PBEsol gives TiAl2Si [I4/mmm] a density of states within about 0.2 eV of the Fermi level of 0.460 states/eV per atom, a mean Fermi velocity of 3.750 10⁵ m/s, a shear modulus (Hill average) of 90.26 GPa, a Young's modulus (Hill average) of 217.7 GPa, an elastic constant C11 of 229.0 GPa and an elastic constant C12 of 110.7 GPa.

TPSS gives Mg₂Ga [#189] (constrained to the Mg₂Si lattice) (remark: doubtful) a density of states within about 0.2 eV of the Fermi level of 0.508 states/eV per atom.

optPBE-vdW gives NiCu₂ [#139] (uniaxial [110] strain of -2.4%, laterally clamped) a density of states within about 0.2 eV of the Fermi level of 0.656 states/eV per atom, a mean Fermi velocity of 4.553 10⁵ m/s, an energy relative to the unstrained cell of 4.347 meV/atom and a uniaxial stress, positive in tension of -4.853 GPa.

OFR2 gives WSn2 [I4/mcm] a density of states within about 0.2 eV of the Fermi level of 0.451 states/eV per atom.

MS1 predicts that tetragonal Pt₂Si (-1.2% biaxial strain parallel to (100)) has a density of states within about 0.2 eV of the Fermi level of 0.259 states/eV per atom, a mean Fermi velocity of 9.719 10⁵ m/s, an energy relative to the unstrained cell of 3.653 meV/atom and a mean in-plane stress, positive in tension of -3.037 GPa.

PBEsol gives NbCd₃ [#221] a density of states within about 0.2 eV of the Fermi level of 0.424 states/eV per atom, a mean Fermi velocity of 4.756 10⁵ m/s, a shear modulus (Hill average) of 55.87 GPa, a Young's modulus (Hill average) of 143.8 GPa, an elastic constant C11 of 163.2 GPa and an elastic constant C12 of 87.44 GPa.

r2SCAN predicts that ordered Mg₀.₇₅Cd₀.₂₅ [#225] (constrained to the Mg₃Nd lattice) has a density of states within about 0.2 eV of the Fermi level of 0.410 states/eV per atom and a mean Fermi velocity of 12.79 10⁵ m/s.

optB88-vdW gives Cu3Au-type Pt₃In (+1.5% uniaxial deformation along [111]) a density of states within about 0.2 eV of the Fermi level of 0.817 states/eV per atom, a mean Fermi velocity of 3.719 10⁵ m/s, an energy relative to the unstrained cell of 2.405 meV/atom and a uniaxial stress, positive in tension of 2.986 GPa.

PBEsol gives AlNiP [#129] a density of states within about 0.2 eV of the Fermi level of 0.142 states/eV per atom, a shear modulus (Hill average) of 40.46 GPa, a Young's modulus (Hill average) of 110.8 GPa, an elastic constant C11 of 217.2 GPa, an elastic constant C12 of 54.98 GPa and an elastic constant C13 of 124.2 GPa.

WC gives PtPd₂Au [#123] (constrained to the PtPd₂Cu lattice) a density of states within about 0.2 eV of the Fermi level of 1.139 states/eV per atom and a mean Fermi velocity of 3.596 10⁵ m/s.

PBEsol predicts that SrMgZn₂ [#166] has a density of states within about 0.2 eV of the Fermi level of 0.580 states/eV per atom, a mean Fermi velocity of 5.460 10⁵ m/s, a shear modulus (Hill average) of 17.13 GPa, a Young's modulus (Hill average) of 44.38 GPa, an elastic constant C11 of 79.80 GPa and an elastic constant C12 of 30.32 GPa.

LDA predicts that PtAgCu2 [I4/mmm] has a density of states within about 0.2 eV of the Fermi level of 0.276 states/eV per atom and a mean Fermi velocity of 8.716 10⁵ m/s.

PBEsol gives Sn3PbSi2 [Imm2] (+3.6% biaxial strain in the (100) plane) a density of states within about 0.2 eV of the Fermi level of 0.185 states/eV per atom, an energy relative to the unstrained cell of 19.00 meV/atom and a mean in-plane stress, positive in tension of 2.516 GPa.

PBEsol predicts that BaRh₂GeAs [#107] (-1.5% biaxial strain parallel to (001)) has a density of states within about 0.2 eV of the Fermi level of 0.430 states/eV per atom, an energy relative to the unstrained cell of 4.557 meV/atom and a mean in-plane stress, positive in tension of -2.418 GPa.

r²SCAN+rVV10+SOC predicts that Ti₂CuGe [#123] has a density of states within about 0.2 eV of the Fermi level of 0.918 states/eV per atom and a mean Fermi velocity of 2.702 10⁵ m/s.

r²SCAN-L predicts that TiCuAl [P4/nmm] has a density of states within about 0.2 eV of the Fermi level of 0.640 states/eV per atom.